First-principles data

mackinawite (FeS) was studied in r2SCAN+rVV10, where its effective mass of electrons in the (001) plane equals 1.4 m_e and its electron effective mass me* along the c direction equals 1.8 m_e.
In2La2BaS7 (Pbam) was studied in r2SCAN meta-GGA, where its electron effective mass me* along the c direction equals 0.24 m_e, its effective electron mass in the b direction equals 0.29 m_e and its me*[100] equals 0.34 m_e.
KRhSe2O8 (R-3) was studied in r2SCAN meta-GGA, where its effective mass of electrons in the (001) plane equals 3.2 m_e and its electron effective mass me* along the c direction equals 12 m_e.
Within r2SCAN+rVV10, C11H10N4O3 (P-1) is found to have an effective electron mass at 7° to the [011] direction of 4.2 m_e, an effective electron mass at 25° to the [01−1] direction of 8.9 m_e and a me* at 19° from a of 22 m_e.
Within r2SCAN meta-GGA, ScZr3F15 (R-3c) is found to have an effective mass of electrons in the (001) plane of 17 m_e and an electron effective mass me* along the c direction of 3.7 m_e.
MnTlO3 (C2/c) was studied in r2SCAN+U, where its electron effective mass at 11° from the normal to the bc plane equals 0.31 m_e and its effective electron mass m*e (⊥ to that direction) equals 0.53 m_e.
LiSbB2O6 (P2_1/c) was studied in r2SCAN meta-GGA, where its electron effective mass at 6° from the normal to the bc plane equals 0.90 m_e, its effective electron mass in the b direction equals 1.2 m_e and its electron effective mass at 6° from the c axis equals 2.7 m_e.
Co2As2O7 (P1) was studied in r2SCAN+U, where its electron effective mass at 21° from the normal to the bc plane equals 0.36 m_e, its effective electron mass at 14° to the [01−1] direction equals 0.40 m_e and its effective electron mass at 15° to the [111] direction equals 0.42 m_e.